Relaxed structures from a DFT study of interstitial O near the interface of Al2O3 on GaN(0001)

They can include metastable forms and reference structures, such as a clean host or a free molecule. Learned potentials proposed many of the starting structures, and made any amorphous part.

A periodic cell (Al52Ga75H4N75O80), relaxed in HSE06:
286
Lattice="11.4785 0 0 -0.4415 11.47 0 -0.3313 -0.3754 23.6772" pbc="T T T"
N 3.445 0.906 0.003
N 5.597 3.254 0.004
N 8.744 2.471 0.128
N 2.53 4.017 0.096
N 10.963 4.805 0.127
N 7.858 5.49 0.068
N 10.05 7.878 0.12
N 6.953 8.574 0.142
N 0.823 10.138 0.101
N 6.548 0.185 0.24
N 0.344 1.714 0.211
N 4.746 6.279 0.185
N 1.683 7.081 0.244
N 3.903 9.379 0.188
N 9.174 10.915 0.283
Ga 5.175 1.501 0.699
Ga 2.168 2.208 0.72
Ga 7.36 3.744 0.702
Ga 9.585 6.064 0.741
Ga 10.475 3.033 0.78
Ga 4.318 4.482 0.766
Ga 1.229 5.263 0.803
Ga 6.56 6.766 0.768
Ga 3.478 7.591 0.821
Ga 0.316 8.373 0.784
Ga 8.703 9.088 0.823
Ga 5.671 9.84 0.825
Ga 2.573 10.651 0.781
Ga 10.972 11.369 0.828
Ga 8.309 0.741 0.855
N 5.19 1.456 2.684
N 2.116 2.215 2.689
N 10.503 2.991 2.73
N 7.399 3.739 2.696
N 4.308 4.503 2.727
N 1.23 5.279 2.744
N 9.617 6.047 2.713
N 6.53 6.802 2.73
N 0.345 8.344 2.736
N 2.551 10.638 2.735
N 8.291 0.703 2.782
N 3.435 7.579 2.758
N 8.73 9.101 2.767
N 5.65 9.869 2.763
N 10.955 11.395 2.761
Ga 5.642 3.231 3.346
Ga 7.85 5.519 3.344
Ga 6.512 0.196 3.374
Ga 3.437 0.953 3.36
Ga 0.354 1.718 3.37
Ga 8.73 2.494 3.378
Ga 2.548 3.993 3.367
Ga 10.936 4.776 3.372
Ga 4.764 6.289 3.358
Ga 1.665 7.064 3.381
Ga 10.057 7.821 3.377
Ga 6.967 8.583 3.388
Ga 3.877 9.367 3.381
Ga 0.796 10.119 3.394
Ga 9.178 10.888 3.39
N 6.517 0.189 5.323
N 3.424 0.946 5.317
N 0.346 1.703 5.326
N 8.738 2.476 5.334
N 5.64 3.232 5.305
N 2.536 3.993 5.325
N 10.937 4.762 5.331
N 7.85 5.527 5.304
N 4.757 6.299 5.313
N 1.659 7.053 5.333
N 10.059 7.818 5.331
N 6.968 8.597 5.337
N 3.868 9.363 5.331
N 0.782 10.111 5.341
N 9.18 10.886 5.342
Ga 7.405 3.749 5.949
Ga 4.312 4.508 5.928
Ga 6.53 6.805 5.942
Ga 3.427 7.573 5.949
Ga 11.387 -0.079 5.985
Ga 8.287 0.686 5.964
Ga 5.187 1.454 5.956
Ga 2.102 2.21 5.979
Ga 10.506 2.976 5.976
Ga 1.219 5.271 5.979
Ga 9.608 6.034 5.96
Ga 0.34 8.328 5.981
Ga 8.742 9.098 5.97
Ga 5.636 9.876 5.96
Ga 2.542 10.634 5.973
N -0.082 -0.094 7.943
N 8.286 0.673 7.92
N 5.173 1.453 7.903
N 2.092 2.203 7.94
N 10.514 2.959 7.938
N 7.406 3.745 7.902
N 4.308 4.514 7.873
N 9.601 6.025 7.913
N 6.534 6.82 7.89
N 3.418 7.575 7.899
N 0.34 8.315 7.936
N 8.757 9.094 7.922
N 5.627 9.887 7.909
N 2.527 10.63 7.923
N 1.21 5.264 7.954
Ga 8.732 2.459 8.534
Ga 5.628 3.237 8.507
Ga 2.563 3.985 8.537
Ga 4.761 6.304 8.484
Ga 6.969 8.621 8.515
Ga 3.858 9.364 8.538
Ga 6.505 0.204 8.565
Ga 3.419 0.931 8.579
Ga 0.341 1.671 8.619
Ga 10.9 4.754 8.575
Ga 7.834 5.534 8.551
Ga 1.669 7.058 8.571
Ga 10.059 7.793 8.577
Ga 0.783 10.085 8.604
Ga 9.187 10.882 8.574
N 5.62 3.252 10.439
N 4.769 6.321 10.408
N 6.975 8.672 10.449
N 6.476 0.252 10.521
N 3.393 0.92 10.536
N 8.734 2.462 10.472
N 2.59 3.978 10.499
N 7.8 5.537 10.515
N 10.06 7.758 10.532
N 3.844 9.37 10.479
N 9.206 10.887 10.524
N 0.333 1.632 10.617
N 10.868 4.748 10.554
N 1.685 7.026 10.558
N 0.792 10.015 10.569
Ga 7.383 3.721 11.046
Ga 1.215 5.215 11.008
Ga 10.47 2.931 11.135
Ga 4.366 4.56 11.069
Ga 6.495 6.875 11.062
Ga 3.477 7.583 11.086
Ga 8.76 9.109 11.084
Ga 5.615 9.923 11.079
Ga 8.276 0.68 11.167
Ga 5.129 1.523 11.18
Ga 2.114 2.209 11.175
Ga 0.329 8.235 11.246
Ga 2.529 10.605 11.2
Ga 9.522 6.027 11.256
Ga -0.519 11.263 11.287
H 8.339 0.664 12.709
O 1.103 5.014 12.847
O 6.545 7.397 12.827
O 7.311 3.357 12.869
O 4.757 4.78 12.914
O 3.84 7.49 12.894
O 9.049 8.95 12.915
O 5.282 9.992 12.891
O 4.744 1.953 12.962
O 1.852 2.434 13.014
O 10.409 2.998 13.077
O 9.009 6.146 13.115
O -0.263 10.671 13.083
O 2.528 10.807 13.084
O 0.212 7.836 13.157
Al 5.603 3.312 13.743
Al 8.097 7.673 13.65
Al 0.548 3.543 13.774
Al 5.248 8.38 13.81
Al 8.732 2.885 13.872
Al 4.001 6.055 13.929
Al 0.834 6.367 13.939
Al 4.119 10.898 13.977
Al 10.546 9.18 14.053
Al 1.114 11.089 14.291
Al 2.905 2.356 14.466
O 8.678 1.333 14.767
O 2.403 6.202 14.797
O -0.297 5.264 14.853
Al 9.333 5.737 14.869
O 6.947 8.62 14.858
O 5.565 0.448 15.011
O 4.131 3.597 14.984
O 4.207 9.408 14.992
O 0.427 0.76 15.142
O 8.97 4.029 15.149
O 5.068 6.856 15.05
O 9.638 7.616 15.089
O 3.093 0.697 15.182
O 6.657 2.962 15.219
O 9.428 10.216 15.204
O 1.4 3.096 15.327
O 0.666 9.603 15.263
Al 10.154 0.465 15.365
Al 7.042 1.163 15.608
O 7.524 5.952 15.632
Al 7.94 9.643 15.943
Al 6.472 7.313 16.117
Al 7.463 4.221 16.254
Al 4.541 0.815 16.508
Al 0.657 1.938 16.602
Al 2.39 6.47 16.556
O 7.293 11.109 16.567
Al 4.357 3.948 16.71
Al -0.205 5.055 16.652
Al 4.024 9.142 16.682
O 10.376 1.338 16.863
Al 9.578 7.62 16.944
O 2.529 8.206 16.882
Al 0.914 9.107 16.937
O 9.701 5.839 16.999
O 0.733 6.436 17.019
O 7.945 8.274 17.092
O 6.167 1.406 17.219
O 3.84 2.347 17.256
O 5.939 4.511 17.349
O 5.294 8.037 17.347
O -0.05 3.495 17.439
O 3.259 5.198 17.412
O 10.693 8.87 17.51
O 3.986 10.739 17.473
O 8.522 3.774 17.704
Al 9.63 2.45 17.968
Al 7.204 0.369 18.11
O 1.537 1.407 18.114
O 1.534 9.894 18.474
Al 9.035 5.193 18.7
O 8.487 1.307 18.761
Al 3.313 2.31 18.937
O 9.612 6.999 19.02
Al 5.048 7.684 19.071
Al 1.565 0.011 19.233
Al 5.898 4.619 19.176
Al 10.277 9.418 19.223
O 8.661 10.347 19.242
O 2.152 3.661 19.326
O 10.772 4.924 19.345
O 5.947 10.777 19.264
Al 0.352 3.439 19.359
Al 2.998 5.274 19.388
O 4.687 6.003 19.416
O 3.731 8.829 19.434
Al 4.132 10.66 19.372
O -0.596 11.086 19.404
O 10.588 2.215 19.483
O 1.787 6.606 19.499
O 3.426 0.613 19.601
Al 1.932 8.45 19.642
Al 9.843 0.562 19.671
O 4.79 3.29 19.656
O 7.538 5.115 19.71
Al -0.055 6.573 19.782
Al 7.204 9.655 19.825
O 9.21 8.016 19.927
O 6.454 8.12 19.947
O 0.14 8.374 19.916
O 1.624 -0.202 21.18
O 0.555 3.637 21.302
O 3.078 5.104 21.312
O 4.001 10.634 21.339
O 9.322 0.684 21.417
O 6.725 2.119 21.368
O 10.774 6.279 21.474
O 1.998 8.722 21.465
O 3.432 2.299 21.579
Al 5.234 2.965 21.581
O 8.977 3.859 21.593
O 5.794 4.768 21.561
O 7.4 9.688 21.598
Al 3.212 0.484 21.708
Al 7.584 5.099 21.694
O 4.801 7.646 21.746
O 10.182 9.429 21.71
O 7.942 6.854 21.782
Al 8.34 2.152 21.917
Al 2.244 3.64 21.889
Al 10.621 4.518 21.93
Al 9.597 7.583 21.871
Al 6.625 8.062 21.877
Al 0.528 9.728 21.876
Al 4.48 5.899 22.005
Al 3.647 9.016 22.007
Al 8.838 10.536 22.144
H 6.24 -0.207 22.897
H -0.008 1.315 22.869
H 1.351 6.719 22.903

A periodic cell (Al52Ga75H4N75O80), relaxed in HSE06:
286
Lattice="11.4785 0 0 -0.4415 11.47 0 -0.3313 -0.3754 23.6772" pbc="T T T"
N 5.589 3.232 -0.002
N 8.744 2.453 0.139
N 2.522 4.007 0.073
N 7.858 5.481 0.061
N 0.817 10.085 0.062
N 0.341 1.687 0.209
N 10.962 4.772 0.19
N 4.743 6.269 0.199
N 10.04 7.834 0.23
N 6.972 8.55 0.158
N 3.93 9.371 0.219
N 6.549 0.17 0.252
N 1.692 7.061 0.278
N 9.169 10.896 0.288
Ga 5.164 1.477 0.69
Ga 2.165 2.196 0.707
Ga 7.351 3.729 0.698
Ga 10.475 2.996 0.806
Ga 4.31 4.465 0.759
Ga 1.239 5.244 0.829
Ga 9.573 6.019 0.8
Ga 6.559 6.748 0.78
Ga 3.484 7.583 0.84
Ga 0.329 8.347 0.821
Ga 5.691 9.825 0.85
Ga 2.561 10.625 0.763
Ga 10.979 11.332 0.808
Ga 8.309 0.724 0.866
Ga 8.701 9.079 0.866
N 5.188 1.438 2.679
N 2.115 2.202 2.68
N 10.503 2.967 2.748
N 7.397 3.725 2.693
N 4.306 4.488 2.723
N 6.532 6.786 2.74
N 2.546 10.621 2.724
N 10.959 11.373 2.749
N 8.292 0.689 2.791
N 1.233 5.261 2.764
N 9.612 6.02 2.754
N 3.438 7.566 2.774
N 0.349 8.327 2.763
N 8.73 9.089 2.798
N 5.658 9.853 2.781
Ga 5.639 3.213 3.342
Ga 6.513 0.184 3.379
Ga 3.434 0.936 3.351
Ga 0.359 1.693 3.37
Ga 8.726 2.48 3.386
Ga 2.551 3.973 3.373
Ga 10.941 4.752 3.39
Ga 7.842 5.498 3.365
Ga 4.764 6.272 3.363
Ga 1.671 7.047 3.399
Ga 10.059 7.804 3.394
Ga 6.967 8.565 3.408
Ga 3.876 9.358 3.383
Ga 0.798 10.106 3.402
Ga 9.184 10.878 3.4
N 6.518 0.18 5.327
N 3.423 0.933 5.31
N 0.348 1.688 5.326
N 8.738 2.466 5.339
N 5.642 3.22 5.302
N 2.539 3.978 5.329
N 10.94 4.747 5.344
N 7.847 5.513 5.318
N 4.758 6.286 5.317
N 1.661 7.041 5.346
N 10.06 7.805 5.344
N 3.868 9.354 5.332
N 0.783 10.1 5.346
N 9.184 10.876 5.349
N 6.968 8.584 5.351
Ga 4.315 4.496 5.929
Ga 11.39 -0.09 5.993
Ga 8.289 0.676 5.968
Ga 5.185 1.444 5.953
Ga 2.103 2.196 5.98
Ga 10.508 2.96 5.98
Ga 7.404 3.735 5.957
Ga 1.222 5.258 5.986
Ga 9.609 6.021 5.967
Ga 6.53 6.793 5.952
Ga 3.43 7.564 5.951
Ga 0.342 8.318 5.989
Ga 8.745 9.089 5.978
Ga 5.636 9.867 5.961
Ga 2.542 10.625 5.974
N -0.079 -0.102 7.947
N 8.29 0.666 7.92
N 5.17 1.446 7.898
N 2.092 2.193 7.94
N 10.516 2.949 7.941
N 7.408 3.736 7.908
N 4.311 4.507 7.871
N 9.603 6.017 7.916
N 6.537 6.812 7.896
N 3.421 7.57 7.899
N 0.341 8.309 7.941
N 8.759 9.088 7.928
N 5.628 9.882 7.907
N 2.525 10.624 7.921
N 1.212 5.257 7.956
Ga 8.736 2.45 8.54
Ga 5.628 3.228 8.504
Ga 2.566 3.976 8.533
Ga 4.763 6.297 8.481
Ga 6.971 8.617 8.515
Ga 3.858 9.362 8.531
Ga 6.508 0.202 8.557
Ga 3.419 0.922 8.58
Ga 0.342 1.662 8.624
Ga 10.9 4.745 8.575
Ga 7.838 5.526 8.555
Ga 1.671 7.053 8.569
Ga 10.06 7.785 8.581
Ga 0.784 10.079 8.613
Ga 9.191 10.877 8.579
N 5.62 3.248 10.433
N 4.771 6.318 10.403
N 6.974 8.674 10.447
N 6.48 0.258 10.505
N 3.392 0.913 10.535
N 8.74 2.456 10.477
N 2.594 3.974 10.49
N 10.87 4.745 10.55
N 7.806 5.533 10.517
N 10.059 7.752 10.532
N 3.843 9.377 10.467
N 9.212 10.886 10.527
N 0.334 1.626 10.619
N 1.691 7.027 10.551
N 0.791 10.012 10.576
Ga 7.385 3.716 11.036
Ga 1.219 5.214 10.992
Ga 10.476 2.93 11.138
Ga 4.368 4.556 11.056
Ga 6.5 6.872 11.056
Ga 3.482 7.591 11.065
Ga 8.763 9.11 11.081
Ga 5.614 9.934 11.061
Ga 8.277 0.674 11.171
Ga 5.129 1.518 11.168
Ga 2.114 2.206 11.169
Ga 0.329 8.23 11.245
Ga 2.527 10.6 11.211
Ga 9.528 6.023 11.265
Ga -0.515 11.26 11.303
H 8.32 0.63 12.712
O 1.11 5.024 12.824
O 6.553 7.383 12.819
O 7.306 3.348 12.854
O 4.779 4.784 12.902
O 3.876 7.538 12.867
O 9.058 8.963 12.909
O 5.274 10.051 12.866
O 4.731 1.946 12.953
O 1.85 2.446 12.999
O 10.419 3.017 13.081
O 9.032 6.149 13.128
O 0.216 7.833 13.145
O -0.258 10.68 13.106
O 2.517 10.798 13.094
Al 8.112 7.676 13.637
Al 5.599 3.31 13.731
Al 0.56 3.573 13.771
Al 5.265 8.446 13.782
Al 8.738 2.936 13.863
Al 4.063 6.098 13.876
Al 0.871 6.38 13.918
Al 4.115 10.967 13.974
Al 10.545 9.181 14.072
Al 1.114 11.037 14.333
Al 2.914 2.342 14.434
O 8.696 1.38 14.749
O 2.468 6.188 14.72
O -0.241 5.269 14.846
O 6.925 8.684 14.769
Al 9.39 5.774 14.904
O 5.587 0.506 15.002
O 4.141 3.568 14.978
O 4.253 9.475 14.985
O 8.939 4.091 15.128
O 5.066 6.899 15.053
O 9.591 7.663 15.08
O 0.488 0.737 15.211
O 3.14 0.69 15.165
O 6.662 3.011 15.201
O 9.44 10.294 15.19
Al 10.2 0.541 15.349
O 1.427 3.1 15.304
O 0.633 9.517 15.272
Al 7.056 1.231 15.582
O 7.529 6.025 15.718
Al 7.91 9.742 15.821
Al 6.471 7.411 16.096
Al 7.442 4.275 16.238
Al 2.53 6.534 16.45
Al 4.551 0.865 16.495
O 7.273 11.177 16.522
Al 0.7 2.031 16.623
Al 4.333 3.952 16.701
Al -0.091 5.216 16.655
Al 4.08 9.218 16.676
O 10.395 1.557 16.779
O 0.811 6.711 16.785
O 2.66 8.23 16.839
O 9.781 5.874 16.926
Al 0.895 8.803 16.895
Al 9.413 7.634 16.968
O 7.855 8.435 16.98
O 6.176 1.49 17.206
O 3.816 2.365 17.27
O 5.91 4.508 17.35
O 3.217 5.214 17.389
O 5.316 8.082 17.352
O 0.142 3.687 17.485
O 4.028 10.8 17.485
O 10.676 8.722 17.585
O 8.512 3.809 17.689
Al 9.541 2.446 17.981
Al 7.156 0.387 18.059
O 1.553 1.419 18.126
O 1.509 9.788 18.433
O 8.523 1.192 18.724
Al 8.982 5.234 18.687
O 8.828 7.057 18.799
Al 3.249 2.307 18.942
Al 5.085 7.697 19.062
Al 1.577 -0.05 19.164
Al 5.862 4.59 19.176
Al 10.326 9.371 19.233
O 5.95 10.834 19.266
O -0.601 11.088 19.305
O 10.553 2.288 19.445
Al 0.301 3.568 19.355
O 2.136 3.701 19.373
O 10.7 5.125 19.377
Al 2.961 5.323 19.381
O 4.669 6.017 19.395
O 3.779 8.857 19.43
O 8.713 10.192 19.408
Al 4.143 10.685 19.385
O 1.712 6.667 19.466
O 3.401 0.592 19.598
Al 9.878 0.549 19.69
O 4.768 3.267 19.673
O 9.739 7.593 19.737
Al 2.002 8.491 19.677
O 7.503 4.983 19.757
Al 7.145 9.717 19.888
Al -0.066 6.69 19.992
O 6.485 8.142 19.957
O 0.226 8.556 20.182
O 1.618 -0.302 21.134
O 0.523 3.677 21.287
O 3.045 5.156 21.307
O 4.021 10.647 21.346
O 9.342 0.67 21.421
O 6.744 2.136 21.368
O 2.117 8.648 21.512
O 3.397 2.285 21.567
Al 5.227 2.951 21.576
O 8.999 3.856 21.629
O 5.764 4.766 21.587
Al 3.174 0.457 21.69
Al 7.572 5.075 21.675
O 10.875 6.283 21.668
O 7.992 6.864 21.727
O 7.283 9.748 21.658
Al 2.232 3.654 21.85
O 4.846 7.64 21.761
O 10.071 9.308 21.759
Al 0.537 9.59 21.803
Al 8.353 2.149 21.936
Al 6.645 8.058 21.894
Al 10.622 4.508 22.016
Al 4.467 5.905 22.022
Al 9.619 7.525 22.039
Al 3.719 9.026 22.046
Al 8.798 10.499 22.144
H 6.25 -0.239 22.91
H -0.024 1.292 22.868
H 1.361 6.699 22.939
N 3.099 0.509 23.666

A periodic cell (Al52Ga75H4N75O80, charge -1, net moment 1 μB), relaxed in HSE06:
286
Lattice="11.4785 0 0 -0.4415 11.47 0 -0.3313 -0.3754 23.6772" pbc="T T T"
N 5.602 3.254 0.004
N 0.796 10.101 0.033
N 2.541 4.012 0.06
N 7.886 5.501 0.093
N 6.545 0.179 0.245
N 0.343 1.697 0.2
N 8.752 2.454 0.151
N 10.98 4.794 0.151
N 4.743 6.287 0.207
N 6.97 8.56 0.167
N 3.906 9.385 0.185
N 1.692 7.076 0.262
N 10.057 7.837 0.299
N 9.161 10.892 0.283
Ga 5.169 1.496 0.671
Ga 2.167 2.209 0.693
Ga 7.366 3.74 0.697
Ga 2.549 10.649 0.724
Ga 10.486 3.019 0.784
Ga 4.321 4.482 0.754
Ga 1.248 5.252 0.803
Ga 9.6 6.011 0.822
Ga 6.563 6.756 0.782
Ga 3.484 7.598 0.829
Ga 0.35 8.371 0.831
Ga 5.672 9.834 0.826
Ga 10.97 11.344 0.795
Ga 8.308 0.728 0.863
Ga 8.693 9.086 0.884
N 5.191 1.448 2.669
N 2.119 2.211 2.67
N 10.512 2.979 2.736
N 7.404 3.733 2.697
N 4.312 4.497 2.722
N 1.242 5.271 2.749
N 6.537 6.793 2.746
N 2.545 10.635 2.7
N 10.959 11.381 2.741
N 8.295 0.693 2.791
N 9.626 6.022 2.772
N 3.441 7.577 2.767
N 0.361 8.339 2.771
N 8.73 9.095 2.811
N 5.653 9.861 2.767
Ga 3.438 0.944 3.34
Ga 5.644 3.221 3.336
Ga 6.512 0.19 3.371
Ga 0.363 1.702 3.359
Ga 8.735 2.487 3.377
Ga 2.557 3.982 3.365
Ga 10.955 4.756 3.393
Ga 7.849 5.506 3.367
Ga 4.767 6.282 3.36
Ga 1.679 7.053 3.398
Ga 10.067 7.812 3.395
Ga 6.962 8.574 3.407
Ga 3.872 9.37 3.373
Ga 0.804 10.121 3.399
Ga 9.187 10.886 3.402
N 6.522 0.182 5.321
N 3.427 0.938 5.302
N 0.353 1.691 5.318
N 8.745 2.469 5.333
N 5.646 3.226 5.298
N 2.544 3.984 5.324
N 10.95 4.75 5.347
N 7.854 5.519 5.32
N 4.762 6.293 5.315
N 1.669 7.044 5.346
N 10.068 7.811 5.345
N 3.87 9.36 5.325
N 0.789 10.107 5.345
N 9.19 10.88 5.349
N 6.97 8.589 5.351
Ga 5.19 1.448 5.948
Ga 4.318 4.502 5.928
Ga -0.084 -0.085 5.995
Ga 8.294 0.679 5.964
Ga 2.108 2.201 5.976
Ga 10.515 2.962 5.979
Ga 7.41 3.739 5.952
Ga 1.231 5.262 5.993
Ga 9.617 6.026 5.969
Ga 6.533 6.797 5.955
Ga 3.437 7.569 5.956
Ga 0.35 8.322 5.991
Ga 8.748 9.091 5.979
Ga 5.638 9.869 5.962
Ga 2.549 10.63 5.976
N -0.075 -0.101 7.95
N 8.297 0.662 7.914
N 5.177 1.448 7.893
N 2.096 2.198 7.934
N 10.523 2.948 7.936
N 7.415 3.738 7.9
N 4.312 4.511 7.87
N 9.612 6.021 7.917
N 6.539 6.812 7.898
N 3.429 7.572 7.905
N 0.351 8.31 7.942
N 8.763 9.085 7.926
N 5.633 9.875 7.908
N 2.536 10.625 7.923
N 1.222 5.259 7.961
Ga 8.74 2.448 8.532
Ga 5.634 3.235 8.5
Ga 2.572 3.976 8.546
Ga 4.768 6.297 8.5
Ga 6.978 8.612 8.527
Ga 3.865 9.36 8.549
Ga 6.513 0.196 8.551
Ga 3.423 0.928 8.579
Ga 0.348 1.664 8.63
Ga 10.908 4.745 8.577
Ga 7.845 5.529 8.556
Ga 1.681 7.055 8.583
Ga 10.068 7.789 8.591
Ga 0.793 10.08 8.615
Ga 9.194 10.868 8.587
N 5.627 3.257 10.422
N 4.778 6.312 10.423
N 6.486 0.238 10.491
N 3.396 0.923 10.527
N 8.74 2.449 10.463
N 2.598 3.972 10.504
N 10.88 4.737 10.542
N 7.817 5.535 10.511
N 10.075 7.756 10.538
N 6.983 8.658 10.456
N 3.851 9.371 10.488
N 9.211 10.864 10.532
N 0.338 1.625 10.621
N 1.704 7.026 10.563
N 0.804 10.015 10.572
Ga 7.393 3.72 11.03
Ga 1.223 5.213 11.007
Ga 5.152 1.514 11.144
Ga 10.47 2.925 11.141
Ga 4.372 4.551 11.086
Ga 6.51 6.864 11.082
Ga 3.495 7.583 11.11
Ga 8.763 9.088 11.13
Ga 5.631 9.916 11.078
Ga 8.279 0.666 11.16
Ga 2.117 2.207 11.195
Ga 2.535 10.614 11.207
Ga 9.545 6.021 11.265
Ga 0.343 8.234 11.26
Ga -0.517 11.254 11.297
H 8.307 0.623 12.695
O 7.304 3.375 12.84
O 1.084 5.027 12.833
O 6.552 7.353 12.848
O 4.811 1.905 12.911
O 4.736 4.757 12.945
O 3.892 7.508 12.91
O 5.332 10 12.887
O 1.818 2.455 13.025
O 9.021 8.892 12.95
O 10.376 3.005 13.065
O 9.083 6.12 13.101
O -0.269 10.664 13.081
O 2.534 10.854 13.086
O 0.243 7.846 13.153
Al 5.586 3.278 13.73
Al 8.083 7.581 13.733
Al 0.485 3.592 13.788
Al 8.688 2.9 13.877
Al 4.052 6.086 13.947
Al 0.846 6.376 13.941
Al 5.31 8.387 13.861
Al 4.147 10.908 13.929
Al 10.526 9.163 14.079
Al 1.089 11.12 14.308
Al 2.786 2.368 14.521
O 8.616 1.314 14.704
O -0.266 5.229 14.838
O 2.432 6.191 14.763
Al 9.389 5.733 14.87
O 6.935 8.608 14.874
O 5.486 0.492 15.017
O 4.102 3.489 15.005
O 4.208 9.438 14.951
O 0.364 0.784 15.138
O 5.073 6.843 15.139
O 9.724 7.632 15.088
O 2.999 0.739 15.229
O 6.697 2.98 15.159
O 9.013 4.013 15.161
O 0.694 9.626 15.246
O 9.413 10.254 15.198
O 1.33 3.125 15.338
Al 10.099 0.51 15.35
O 7.585 6.002 15.382
Al 6.993 1.182 15.573
Al 7.922 9.661 15.911
Al 7.489 4.279 16.194
Al 6.546 7.257 16.27
Al 4.45 0.871 16.514
Al 2.416 6.514 16.507
O 7.232 11.123 16.535
Al 0.575 1.965 16.615
Al 4.043 9.215 16.642
Al 4.25 3.925 16.714
Al -0.181 5.091 16.66
O 10.257 1.506 16.791
O 2.579 8.238 16.844
O 9.703 5.853 16.937
O 0.738 6.521 16.893
Al 0.974 9.118 16.906
Al 9.648 7.641 16.982
O 8.033 8.337 17.057
O 6.12 1.457 17.186
O 5.893 4.391 17.233
O 5.333 8.25 17.331
O 3.775 2.366 17.381
O 3.214 5.224 17.41
O 0.02 3.574 17.5
O 10.778 8.921 17.461
O 3.926 10.792 17.461
O 8.462 3.855 17.732
O 6.809 6.224 17.848
O 1.381 1.303 18.043
Al 9.506 2.485 18.022
Al 7.117 0.382 18.058
O 1.559 9.857 18.502
Al 8.945 5.422 18.671
O 8.469 1.191 18.752
Al 5.999 4.811 19.045
O 9.673 7.252 19.011
Al 5.117 7.686 18.986
Al 3.484 2.406 19.138
Al 10.233 9.285 19.14
Al 1.496 -0.009 19.187
O 5.877 10.825 19.245
Al 4.057 10.646 19.341
Al 0.3 3.484 19.358
O 2.17 3.669 19.391
O 10.676 4.979 19.403
Al 2.936 5.345 19.388
O 4.631 6.045 19.419
O 3.752 8.802 19.442
O 8.652 10.136 19.389
O -0.658 11 19.37
O 10.533 2.218 19.482
O 1.658 6.641 19.461
O 3.391 0.639 19.606
Al 9.843 0.514 19.678
O 4.937 3.395 19.681
Al 1.943 8.441 19.658
Al -0.225 6.66 19.806
O 7.597 5.06 19.873
Al 7.074 9.726 19.889
O 6.477 8.128 19.966
O 0.104 8.496 20.094
O 1.585 -0.263 21.138
O 0.537 3.64 21.299
O 3.047 5.173 21.319
O 3.97 10.633 21.315
O 9.322 0.638 21.424
O 6.75 2.101 21.404
O 3.451 2.329 21.479
O 2.033 8.659 21.477
Al 3.175 0.475 21.643
Al 5.304 3.028 21.56
O 10.771 6.307 21.559
O 8.998 3.83 21.68
O 5.807 4.817 21.68
Al 7.613 5.108 21.712
Al 0.471 9.604 21.746
O 7.221 9.778 21.66
Al 2.244 3.667 21.832
O 8.013 6.922 21.758
O 4.831 7.659 21.787
O 10.017 9.257 21.751
Al 8.365 2.135 21.939
Al 10.619 4.518 21.94
Al 6.628 8.073 21.893
Al 4.476 5.924 22.017
Al 3.663 9.015 21.994
Al 9.625 7.52 22.146
Al 8.761 10.478 22.135
H 6.257 -0.226 22.904
H -0.016 1.302 22.859
H 1.363 6.729 22.921
N 3.102 0.539 23.633
